With r2SCAN meta-GGA, we obtain for Zn3SeTe2 (Pmm2) a mean electron mass of 0.12 m_e. With optPBE-vdW, we obtain for rhombohedral Rb$_2$ScInBr$_6$ (R$\bar{3}$, rhombohedral) (remark: doubtful) a mean electron mass of 1.59 m_e. Calculations on monoclinic SrSnHgO$_2$Cl$_2$ (Cm, monoclinic) with mBEEF yield a mean electron mass of 0.95 m_e. Calculations on orthorhombic InGa$_2$B$_2$As$_5$ (Imm2, orthorhombic) with HLE16 yield a mean electron mass of 0.07 m_e.